First-principles data

WC predicts that Sc₃Co₂Ga (P4/mmm, #123) (-1.2% [001] uniaxial strain) has a magnetic moment of 0.1 μ_B/atom.

LDA+SOC predicts that TiAs (P6̄m2, #187) has a magnetic moment of 0.3 μ_B/atom.

PBEsol+SOC predicts that NiSnF₆ (R3̄, #148) has a magnetic moment of 0.2 μ_B/atom.

r²SCAN predicts that 1T-MnSe2 (P-3m1) (+1.5% biaxial strain in the (0001) plane) has a magnetic moment of 1.0 μ_B/atom. In experiments on MnSe2 (P-3m1), the saturation moment per atom is 1.3 μB (monolayer, film, approximate, MBE-grown on GaSe-seeded GaAs).

HSE06 gives ZrTiZn4 (F-43m) (+2.25% biaxial strain in the (001) plane) a magnetic moment of 0.4 μ_B/atom.

TM predicts that CrGa2Se4 (P-3m1) (on the lattice of CrGa2S4) has a magnetic moment of 0.5 μ_B/atom.

HSE06 gives Cu2Co2PtNi (P4/mmm) a magnetic moment of 0.9 μ_B/atom.

PBEsol predicts that MnPd2In (Fm-3m) (+1.5% biaxial strain in the (001) plane) has a magnetic moment of 1.0 μ_B/atom.

HSE12 predicts that Mn2PtGe (P4/mmm) (-2.4% uniaxial strain along [100]) has a magnetic moment of 2.2 μ_B/atom.

PBEsol predicts that D03 Fe₃Ga (Fm3̄m, #225) (P = 4 GPa) has a magnetic moment of 1.5 μ_B/atom.

LDA+SOC gives CoPt₅Fe₂ (I4/mmm, #139) a magnetic moment of 1.2 μ_B/atom.

PBEsol+SOC gives TiCo₂Al₂ (I4/mmm, #139) (P = 6 GPa) a magnetic moment of 0.5 μ_B/atom.

r²SCANh predicts that RuNO₂F₆ (Cmmm, #65) has a magnetic moment of 0.3 μ_B/atom.

r²SCAN+SOC predicts that MnGa₂ (P4/mmm, #123) has a magnetic moment of 0.7 μ_B/atom.

optB88-vdW gives Sc₆Co₃In₂Ga (Cmmm, #65) a magnetic moment of 0.1 μ_B/atom.

r²SCAN gives MnFe2Al3 (P4/mmm) (remark: doubtful: it relaxed to a cell whose proportions differ from the given one's by over 8%) a magnetic moment of 1.3 μ_B/atom.

HSEsol predicts that Sr₄CoAu (P4/mmm, #123) has a magnetic moment of 0.3 μ_B/atom.

HSE06 predicts that MoBr3 (C2/m) has a magnetic moment of 0.0 μ_B/atom.

HSE06 predicts that FePt2 (Immm) (remark: doubtful: it relaxed to a cell whose proportions differ from the given one's by over 8%) has a magnetic moment of 1.4 μ_B/atom.

PBEsol predicts that Co4GaAlSn2 (Pmmm) has a magnetic moment of 0.3 μ_B/atom.

HSE06 gives half-Heusler ErPtBi ((001) in-plane biaxial strain of +2%, no out-of-plane cell relaxation) a magnetic moment of 1.0 μ_B/atom.

TPSS predicts that MnRh₂Al₃ (P4/mmm, #123) has a magnetic moment of 0.4 μ_B/atom.

PBEsol+SOC predicts that Ti4MoCu3 (P4/mmm) has a magnetic moment of 0.2 μ_B/atom.

r²SCAN gives Ta₂MnFeRu₄ (I4/mmm, #139) a magnetic moment of 1.1 μ_B/atom.